Computed values

* monoclinic benzene (C₆H₆), -1.5% (001) biaxial strain: r2SCAN+D3(BJ)-ATM strain energy E_s 0.161 meV/atom, average of the two in-plane principal stresses (tension taken as positive) -0.186 GPa
* AgGaOS [P21/c]: HSE06 hybrid DFT calculated E_g 1.76 eV
* Li₂TaBiO₆ [R3], +3% shear, axes [0001] and [112̄0]: r2SCAN meta-GGA optical absorption threshold at 10 per micron 2.672 eV, 589 nm reflectivity 20.26 %, RI at 589 nm 2.637, extinction coefficient κ (λ = 589 nm) 0.005, RI at 193 nm 1.847, extinction coefficient κ (λ = 193 nm) 1.457
* ordered Hf₀.₂Ti₀.₈N [Immm], +1% [010] uniaxial strain: DFT (PBEsol) density of states within about 0.2 eV of the Fermi energy 0.396 states/eV per atom, strain energy E_s 1.781 meV/atom, uniaxial tensile stress (negative in compression) 5.572 GPa
* minium (red lead), uniaxial strain ∥ [110]: -3.6%, transverse dimensions constant: HSE06 hybrid DFT calculated E_g 2.02 eV [lab value: unstrained Pb3O4 (red lead, P42/mbc): band gap 2.25 eV]
* SrMnSn₃ [Pm3̄m]: DFT (PBEsol) (remark: not the ground state) density of states within about 0.4 eV of the Fermi energy 0.850 states/eV per atom, G_VRH 17.82 GPa, Hill Young's modulus E_H 47.87 GPa, highest Γ-point phonon frequency of the simulation cell 278.8 cm^-1, largest local spin magnetic moment μ_spin 2.330 μ_B, Poisson's ratio from the Hill-averaged bulk and shear moduli 0.343
* Mg₈TiSi₃O₁₆ [Pm]: GW (G0W0 from r2SCAN) calculated lowest direct band-gap energy E_dir 7.955 eV
* Y4SnSbS2 [P2/m]: r2SCAN meta-GGA compression modulus 70 GPa
* selenium dioxide (SeO₂) [Pmc2₁], ε_biax = +1.5% in the (100) plane, all other strains zero: r2SCAN+D4 median optical transition energy E_med 7.487 eV
* Nb5Ir [Cmmm], at 12 GPa: DFT-LDA calculated E_g 0.00 eV
* CdHgSSe [Ima2]: revTPSS (remark: doubtful: it includes the strain energy of another functional's geometry) configurational energy (Pmm2 ordering taken as zero) -0.437 meV/atom
* In₄AlP₂Sb₃ [C2]: r2SCAN meta-GGA formation energy from the elements -0.30 eV/atom
* C₆H₄ClNO₂ [P1], at 2 GPa: PET-OMat-S+D3(BJ) (machine-learned potential) lowest Γ-point phonon frequency excluding acoustic modes (imaginary reported as negative) 66.19 cm^-1
* CaInSn [P6₃/mmc], at 1 GPa: DFT-LDA calculated E_g 0.00 eV
* carbon monoxide (CO) [Pnma]: r2SCAN+D3(BJ) (remark: doubtful) direction-averaged hole mass m_h (harmonic mean) 4.813 m0
* NaMg₂AlSeS₃ [Cm], ε_biax = +2% in the (010) plane, all other strains zero: mTASK (remark: doubtful) direction-averaged hole mass m_h (harmonic mean) 2.643 m0
* Zr₃V₃Ir₂ [Pmm2]: r2SCAN meta-GGA cell volume per atom 16.6 Å3/atom
* CoAl₂Sn₂ [C2/m]: MACE-MPA-0 (machine-learned potential) lowest Γ-point phonon frequency excluding acoustic modes (imaginary reported as negative) 59.73 cm^-1
* BaPbZn2O2S2 [P3m1]: vdW-DF3-opt2 cell volume per atom 20.3 Å3/atom
* BaSnS₃ [Pm3̄m], at 12 GPa: DFT (PBEsol) compression modulus 114 GPa
* BaCaRuAlO₆ [F4̄3m]: PBEsol+DMFT (remark: not the ground state) maximum PM-phase persistent d-shell moment 2.271 μ_B, maximum instantaneous local moment of a d shell 2.601 μ_B
* Cu₂CdSiSe₄ [I4̄2m], using the Cu₂CdGeSe₄ cell parameters: PBEsol+D3(BJ) calculated lowest direct band-gap energy E_dir 0.146 eV
* CoPt₂ [I4/mmm], -1% (001) biaxial strain: DFT (PBEsol) magnetization M 0.85 μB/atom
* HfZrTaO6 [I4mm]: MACE-MPA-0 (machine-learned potential) G_VRH 87.86 GPa, Hill Young's modulus E_H 237.3 GPa, elastic tensor component C11 384.2 GPa, elastic tensor component C12 295.3 GPa, elastic tensor component C13 118.6 GPa, elastic tensor component C33 550.9 GPa